{"compound": "trigonal GeTiO4", "space_group": "No. 164", "system": "+2.25% uniaxial strain along [11-20], other dimensions held", "method": "GGA-PBEsol", "average nearest-neighbor distance [Å]": 1.766, "minimum first-shell distance around Ge [Å]": 1.747, "d_max from Ge to its first coordination shell [Å]": 1.760}
{"compound": "trigonal Ga5AlP6", "space_group": "No. 156", "method": "LDA", "remark": "doubtful: it includes the strain energy of another functional's geometry", "heat of formation [eV atom⁻¹]": -0.4}
{"compound": "orthorhombic LiInTaP3", "space_group": "No. 40", "method": "PET-MAD-S 1.6 (machine-learned potential)", "remark": "doubtful: it relaxed to a cell whose proportions differ from the given one's by over 8%", "B0 [GPa]": 46}
{"compound": "tetragonal Co3Ru2Si10", "space_group": "No. 139", "method": "LDA (VWN)", "density of states within about 0.4 eV of the Fermi energy [states/eV per atom]": 0.423}
{"compound": "tetragonal ordered Sn0.5Ge0.5O2", "space_group": "No. 119", "method": "GGA-PBEsol", "volume [Å³/atom]": 13}
{"compound": "Ga2AlN3", "space_group": "P3m1", "system": "+2.4% uniaxial strain along [0001]", "method": "GGA-PBEsol", "strain energy [meV atom⁻¹]": 7.271, "uniaxial tensile stress (negative in compression) [GPa]": 8.884}
{"compound": "orthorhombic InSn", "space_group": "No. 67", "system": "at 1.5 GPa", "method": "MACE-MPA-0 (machine-learned potential)", "remark": "doubtful: it relaxed to a cell whose proportions differ from the given one's by over 8%", "lowest q = 0 optical phonon frequency ν_opt (minus sign if imaginary) [cm-1]": 32.43}
{"compound": "tetragonal ZrNbN2", "space_group": "No. 123", "method": "GGA-PBEsol", "volume [Å³/atom]": 11}
{"compound": "orthorhombic CoAgSi2", "space_group": "No. 31", "system": "at 3 GPa", "method": "vdW-DF-C09", "volume [Å³/atom]": 14}
{"compound": "trigonal ordered HfS0.4Se1.6", "space_group": "No. 164", "method": "PBE+D3(BJ)", "heat of formation [eV atom⁻¹]": -1.4}
{"compound": "alpha-titanium", "space_group": "No. 194", "system": "+1% biaxial strain in the (0001) plane, other dimensions held", "method": "GGA-PBE", "average nearest-neighbor distance [Å]": 2.883, "minimum first-shell distance around Ti [Å]": 2.883, "d_max from Ti to its first coordination shell [Å]": 2.963}
{"compound": "orthorhombic Co4Ni3Cu", "space_group": "No. 47", "system": "at 2 GPa", "method": "LDA", "lattice constant a [Å]": 3.391, "length of lattice vector b [Å]": 3.502, "cell parameter along the c axis [Å]": 6.786, "mass per unit volume [g/cm3]": 9.795, "average nearest-neighbor distance [Å]": 2.391, "minimum first-shell distance around Cu [Å]": 2.420}